At the HSE06+D3(BJ)//r2SCAN+rVV10 level, a 6-atom Al cluster on CH3-terminated Si(111), with one CH3 per top-layer Si atom (unreacted with the surface) (remark: the same calculation in r2SCAN+rVV10 missed its lab check) shows an energy of the heaped or upright form less the flat-lying form of -0.75 eV. According to DFT (PBEsol), the clean Ti-terminated TiN(111) surface with an adsorbed Sn_4 cluster (unreacted with the surface) (remark: the same calculation in r2SCAN+rVV10 missed its lab check; includes a change of the slab's own moment; the slab's magnetism may be an artefact) has an energy of the heaped or upright form less the flat-lying form of 0.88 eV. According to HSE06+D3(BJ)//r2SCAN+rVV10, an Mn_2 cluster adsorbed on the α-cristobalite SiO2(101) surface at a coverage of 4.9 single silanols/nm² (unreacted with the surface) (remark: the same calculation in r2SCAN+rVV10 missed its lab check; the program warned about an electronic state; the heaped form may be barely stable, or a saddle; its magnetic state differs between methods) has an energy of the heaped or upright form less the flat-lying form of 0.42 eV.